clean Si(111)-(2×2) adatom–rest-atom surface, O atom (in C2H4O2; bonded to C, and to Si of the surface) of reacted acetic acid (inserted into a surface Si-Si bond), surface concentration Γ = 0.65 nm⁻² | HSE06 ΔSCF on r2SCAN+rVV10 geometries (remark: not checked against measurements; the real surface's full reconstruction is left out; other products may be lower) | core-level O 1s binding-energy shift (relative to O bonded to C in gaseous AcOH) -2.10 eV
aqueous-phase H2O2 oxidation of the Si-Si bond in a SiF3-Si(SiH3)2GeH3 cluster representing SiGe, 1 M etchant, +3 explicit H2O, multi-step oxidation | ωB97M-V/SMD//B3LYP-D4 (remark: this method missed its lab check) | Gibbs energy of the reactant complex relative to the separated reactants (25 °C) 25.4 kJ/mol | Gibbs energy of the first transition state relative to the separated reactants (Si-O forms and H transfer, 25 °C) 34.7 kJ/mol | Gibbs energy of the intermediate relative to the separated reactants (adduct, 25 °C) 27.6 kJ/mol | Gibbs energy of the second transition state relative to the separated reactants (Si-O forms, Si-Si breaks, O-O breaks and H transfer, 25 °C) 58.6 kJ/mol | Gibbs energy of the product complex relative to the separated reactants (25 °C) -488.2 kJ/mol
reaction of Si(NH2)2(OH)-NHSiH3 (Si3N4 cluster model) with NH2OH reacting through its O, cleaving the Si-N bond in aqueous solution, associative pathway, 3 additional explicit waters, etchant concentration 1 mol/L | LC-ωPBE-D3(BJ)/SMD//B3LYP-D4 (remark: this method missed its lab check; a deeper minimum may come first, from which it would be higher; ωB97M-V's Si-N barriers are far below those from measured etch rates) | log10 of the Eyring rate per bond in s⁻¹ (25 °C, 1 mol/L of etchant) 2.5
vapor-phase ligand metathesis of SiH2I2 with SiH(CH3)3 giving SiH3I and SiI(CH3)3 | r2SCAN-D4//ωB97X-D3(BJ) (remark: not checked against measurements) | reaction enthalpy at 298 K -22.3 kJ/mol
reaction Si(CH3)3(N(C(CH3)(NCH(CH3)2))(CH(CH3)2))* → Si(CH3)2(N(C(CH3)(NCH(CH3)2))(CH(CH3)2))* + CH3* on Co(0001) | rev-vdW-DF2 (remark: this method missed its lab check) | activation barrier from the adsorbed reactant 1.24 eV | energy of the transition state relative to the gas-phase reactant 0.29 eV
LiRh3 [Imm2], single-crystalline, (101) top surface, I ∥ [11-1], specularity parameter p = 0 at all surfaces | r2SCAN + a Boltzmann size-effect model (remark: not checked against measurements; its bulk resistivity comes from a calculation that missed its lab check) | square-wire resistivity at 295 K (5 nm wide) 35.6 μΩ cm | square-wire resistivity at 295 K (10 nm wide) 25.8 μΩ cm | square-wire resistivity at 295 K (20 nm wide) 20.9 μΩ cm
TiAlN2 [I41/amd], diffusion of interstitial bromine, ground state Br on a N site with the N kicked out, highest saddle point for in-plane migration in (001), Br coordinated by 2 Al, 4 N and 3 Ti, host N displaced from lattice sites | DFT (r2SCAN) | vibrational energy ħω of Br in the fixed host (lowest of three modes) 27 meV | vibrational energy ħω of Br in the fixed host (middle of three modes) 38 meV | vibrational energy ħω of Br in the fixed host (highest of three modes) 40 meV
Mn_Zn substitutional defect at the 180° DW on (21-30) in wz-ZnO, IDB* domain wall, kink-to-kink distance 2½ cells, step carried by the kinks already present, charge state q = 0, planar defect density of 1 per 89 Å² of wall | PBEsol on r2SCAN+rVV10 geometries (remark: not checked against measurements) | barrier for the wall to step through the defect (easier direction) 0.452 eV | barrier for the wall to step through the defect (harder direction) 0.452 eV | highest overall climb for the wall to pass the defect (easier direction) 0.499 eV | highest overall climb for the wall to pass the defect (harder direction) 0.514 eV | barrier for the same area of wall without the defect 0.482 eV
Ru [P63/mmc], Cu-F pair (Cu on Ru's site and F off-centre on a vacant Ru site), 96-site supercell, 3.19 Å apart, on lattice sites 2.65 Å apart, sharing no host neighbours, F beside 3 Ru | DFT (r2SCAN) (remark: this method missed its lab check on indium's pairs in Cu and Ag; may include binding to the vacancy beside F) | binding energy (positive if they attract) 0.243 eV
In-Ga-Zn oxide (amorphous, 1:1:2 metal atomic ratio), O atom (bonded to 2 Ga and 1 Zn; 1.69 Å from the defect) at an O vacancy (charge 0; the missing O was bonded to 2 Ga and 1 Zn; nearest metals Zn at 1.5 Å, Ga at 1.8 Å, Ga at 2.1 Å, Zn at 3.1 Å and Zn at 3.3 Å) | DFT (r2SCAN) (remark: such values missed their lab check; a learned potential made the glass; includes a lasting rearrangement of the glass) | quadrupole coupling C_Q of ¹⁷O 4.83 MHz | field-gradient asymmetry η 0.36
vapor-phase ligand metathesis of RuCl4 with GeH4 giving RuHCl3 and GeH3Cl | ωB97M-V//ωB97X-D3(BJ) (remark: spin-contaminated) | Eckart tunneling factor at the highest transition state (100 °C) 1 | Eckart tunneling factor at the highest transition state (200 °C) 1 | Eckart tunneling factor at the highest transition state (300 °C) 1 | Eckart tunneling factor at the highest transition state (400 °C) 1
α-cristobalite SiO2(101) terminated by 4.9 non-geminal single silanol groups per nm², reaction O-Mn(C5H5)* + N2H4 → O-Mn(NHNH2)* + CpH (co-reactant's ligand exchange; following O-H* + MnCp2 → O-Mn(C5H5)* + CpH; the grafted Mn is bonded to one O and one OH of the surface), surface supercell of 1.63 nm² | HSE06-D3(BJ)//r2SCAN+rVV10 (remark: r2SCAN+rVV10 missed its lab check on barriers; the reference surface isn't in its lowest form) | activation barrier (from the adsorbed state) 1.10 eV | transition-state energy (relative to the separated reactants) 0.06 eV
the aqueous cleavage of the Si-O bond of Si(OSiH3)2(CH3)-OSiH3 (a cluster model of a low-k organosilicate) by HF2⁻ with NH4⁺, 3 further explicit waters, etchant at 1 mol/L, its parts already together, associative path | ωB97M-V/C-PCM//B3LYP-D4 (remark: this method missed its lab check) | log10 of the Eyring rate per bond in s⁻¹ (25 °C, 1 mol/L of preassociated etchant) 1.1
the reaction cyclo[CH(O)CHCHCH2CHCH]* → cyclo[CH(O)CHCHCHCHCH]* + H* on Ir(100) | rev-vdW-DF2 (remark: not checked against measurements) | reaction energy (each species adsorbed separately) -0.34 eV
amorphous In-Ga-O with In:Ga = 1:1, O atom (bonded to 1 In and 2 Ga; 2.85 Å from the defect) at an O vacancy (charge 0; the missing O was bonded to 3 In and 1 Ga; nearest metals Ga at 1.6 Å, In at 2.1 Å, In at 2.3 Å, In at 2.6 Å and In at 3.2 Å) | DFT (r2SCAN) (remark: such values missed their lab check; a learned potential made the glass) | quadrupole coupling C_Q of ¹⁷O 4.66 MHz | field-gradient asymmetry η 0.37
Si0.5Ge0.5(100)-(2×1) with one Cl per dimer atom, etch step Cl(g) → Cl (on its neighbour Si), with none of the surface's bonds parted (the first reaction of Cl• near the Si-Si back bond of (*Ge)(*GeCl)(*Si)SiCl), cell area 1.22 nm² | rev-vdW-DF2//r2SCAN+rVV10 (remark: r2SCAN+rVV10 missed its lab check on barriers; another bond may react more easily; its electronic state is in doubt; one random arrangement of the alloy; semilocal DFT tends to lower or remove radicals' barriers; the etchant has already bound at the start; the saddle may be that of another motion; without the halogen atom's spin-orbit coupling) | transition-state energy (relative to the separated reactants) -1.70 eV
diamond-cubic Ge, B_Ge–Li_i complex, expt. lattice, Q = 0 | DFT (r2SCAN) | Bader charge of Ge (mean over 3 atoms 2.1 Å from the defect's centre) 0.03 e | Bader charge of Ge (mean over 3 atoms 3.1 Å from the defect's centre) -0.15 e | Bader charge of Ge (one atom 3.3 Å from the defect's centre) 0.13 e | Bader charge of Ge (mean over 3 atoms 3.7 Å from the defect's centre) -0.06 e | Bader charge of Ge (one atom 4.1 Å from the defect's centre) 0.00 e | Bader charge of Ge (mean over 3 atoms 4.9 Å from the defect's centre) -0.01 e
rutile GeO2 [P42/mnm], vacancy of Ge, net spin 1 μB at charge -3 and 0 μB at charge -4 | DD-r2SCAN | mass-weighted displacement ΔQ between the charge states (-3/-4) 2.37 amu^½ Å | largest displacement of an atom between the charge states (-3/-4) 0.17 Å
4H-SiC [P63mc], Al on Si's site next to Al on Si's site, in its lowest form at each charge | DD-r2SCAN (remark: not checked against measurements) | relaxation volume (charge -1, Fermi level at the valence band top) 7.4 Å³ | relaxation volume (charge -1, Fermi level at the conduction band bottom) 6.9 Å³ | slope of the formation energy with tensile biaxial strain in the (001) plane (charge -1, Fermi level at the valence band top) -123 meV/% | slope of the formation energy with tensile strain under uniaxial stress along [100] (charge -1, Fermi level at the valence band top, minimum over orientations) -83 meV/% | slope of the formation energy with tensile strain under uniaxial stress along [100] (charge -1, Fermi level at the valence band top, maximum over orientations) 19 meV/%
amorphous ZrO2 on amorphous SiO2, Si atom (bonded to 1 H at 1.44 Å and 3 O at 1.60 to 1.64 Å; bonded to the added H; 3.0 Å into the amorphous SiO2 from the interface) at interstitial H (charge -1; 2.5 Å into the amorphous SiO2 from the interface) in a stack | PBEsol ΔSCF on HSE06 geometries (remark: atoms' shifts narrowly missed their lab check; one small model of the interface; the frozen core made Si's shifts 12% too large in test molecules) | final-state (screening) part of the Si 2p shift (relative to the mean line inside the amorphous SiO2 without the defect) -0.17 eV
N on O's site near the interface of SiO2 on the polar faces of GaN, 5.8 Å into the amorphous SiO2 from interface 1, the Ga face, (0001), of GaN against SiO2, at a site bonded to 2 Si | TASK (remark: one site in one model; shallow levels aren't counted) | stable charge with the Fermi level at the VBM of GaN 1 e | stable charge with the Fermi level at the CBM of GaN -1 e
Pt₁ on 3% biaxially strained (tensile) monolayer MoS2 | r2SCAN+rVV10 | distance to the nearest S atom (at its lowest site) 2.29 Å | height above the clean surface's outermost atom (at its lowest site) 1.17 Å | Bader charge (at its lowest site) 0.09 e | magnitude of its Hirshfeld spin moment (at its lowest site) 0.00 μB
gas-phase protonolysis TS for SiH2IN(CH3)2 + HI → SiHI2N(CH3)2 + H2, reaction path with spin multiplicity 1 | ωB97X-D3(BJ) | H-H distance (forming bond) 0.86 Å | H-H Mayer bond order (forming bond) 0.53
amorphous In-Zn-O with In:Zn = 1:2, O atom (bonded to 2 In and 2 Zn; 3.35 Å from the defect) at an O vacancy with one H 2.6 Å away (charge -1; as H on metal; the missing O was bonded to 2 In and 1 Zn; the metals nearest to the vacant site are Zn at 1.7 Å, In at 1.7 Å, In at 1.9 Å, In at 3.2 Å and Zn at 3.7 Å) | LAK on r2SCAN geometries (remark: such values missed their lab check; a learned potential made the glass; metals trap two of the electrons, and in HSE06 such forms are almost never as stable as charge +1) | quadrupole coupling C_Q of ¹⁷O 1.61 MHz
initially bare Mo(100), then modified (added S: 1.3 per nm²), recoil ejection of Mo from the surface, kick along the outward normal to the Mo atom, which has 9 Mo-Mo and 1 Mo-S bonds to the surface and lies 1.42 Å below the highest atom, 0.79 nm² cell at 0 K | RPBE on r2SCAN geometries (remark: the same calculation in r2SCAN missed its lab check on differences between elements' cohesive energies) | frozen-atom removal energy (to take neutral Mo far away with every atom frozen) 6.42 eV
cubic BN, C_N–V_N complex, charge +1, spin 1/2, about Cs symmetry, nucleus: N with 4 B at 1.56 to 1.57 Å, 6.64 Å from the atom with the most spin | r2SCAN on HSE06 geometries | quadrupole coupling eQVzz/h of ¹⁴N -0.06 MHz | net spin on the atom (in its Voronoi cell) 0.006 electrons
the aqueous cleavage of the Si-N bond of Si(OH)3-N(SiH3)2 (a cluster model of silicon nitride) by H3PO4 with H3O⁺, 3 further explicit waters, etchant at 1 mol/L, its parts already together, associative path | PBE0-D3(BJ)/SMD//B3LYP-D4 (remark: this method missed its lab check; the change with temperature is unreliable; ωB97M-V's Si-N barriers are far below those from measured etch rates) | log10 of the Eyring rate per bond in s⁻¹ (80 °C, 1 mol/L of preassociated etchant) 1.8 | log10 of the Eyring rate per bond in s⁻¹ (160 °C, 1 mol/L of preassociated etchant) 1.8
amorphous Ga-Zn-O with Ga:Zn = 2:1, Ga atom (neighbours O at 1.86, 1.88 and 1.94 Å; H at 1.56 Å; nearest metal Ga at 3.13 Å; 1.56 Å from the defect) at an O vacancy holding one H (charge -1; as H on metal; the missing O was bonded to 3 Ga; nearest metals Ga at 1.5 Å, Ga at 1.7 Å, Ga at 2.1 Å, Zn at 3.6 Å and Ga at 3.6 Å) | DFT (r2SCAN) (remark: such values missed their lab check; a learned potential made the glass; metals trap two of the electrons) | quadrupole coupling C_Q of ⁷¹Ga 29.0 MHz | field-gradient asymmetry η 0.87
monoclinic ZrO2 [P21/c], Ga_Zr, charge +1, spin 1, about C1 symmetry, nucleus: O with 2 Zr at 2.06 to 2.11 Å and 1 O at 2.32 Å, 3.04 Å from the atom with the most spin | r2SCAN on HSE06 geometries (remark: a lower, rearranged state exists) | quadrupole coupling eQVzz/h of ¹⁷O -10.9 MHz | net spin on the atom (in its Voronoi cell) 0.637 electrons
anatase TiO2, V_Ti, μ_tot(q = -1) = 1 μB, μ_tot(q = -2) = 0 μB, q = -1 in a metastable atomic configuration | DD-r2SCAN (remark: one charge is never the lowest (negative U); such values missed their lab check) | relaxation energy (charge -1, from the geometry of charge -2) 1.65 eV | Huang Rhys factor (charge -1, from the geometry of charge -2) 52 | effective phonon energy (charge -1, along the -1/-2 configuration coordinate) 29 meV | relaxation energy (charge -2, from the geometry of charge -1) 1.92 eV | Huang Rhys factor (charge -2, from the geometry of charge -1) 36 | effective phonon energy (charge -2, along the -1/-2 configuration coordinate) 50 meV
beta-Si3N4, Pd_Si, charge -1, spin 3/2, about Cs symmetry, nucleus: N with 2 Si at 1.68 Å and 1 Pd at 1.95 Å, 1.95 Å from the atom with the most spin | r2SCAN on HSE06 geometries (remark: the ground state is unsure; in a test radical the isotropic part was over 25% off the all-electron value) | isotropic ¹⁴N hyperfine coupling a 15.2 MHz | axial ¹⁴N hyperfine coupling b (A∥ = a + 2b) -3.21 MHz
amorphous Ga-Zn-O with Ga:Zn = 5:1, O atom (bonded to 2 Ga and 1 Zn; 2.58 Å from the defect) at interstitial H (charge +1; as a hydroxyl; nearest metals Ga at 2.3 Å, Ga at 2.4 Å, Ga at 2.7 Å, Ga at 2.9 Å and Ga at 3.0 Å) | DFT (r2SCAN) (remark: not checked against measurements; a learned potential made the glass; without the cell's charged background, about 0.2 eV higher per unit of positive charge; with the core hole its sign may differ) | initial-state O 1s binding-energy shift (relative to its element's mean in the defect-free film) -0.24 eV | initial-state O 1s binding-energy shift (relative to the same atom without the defect) 0.05 eV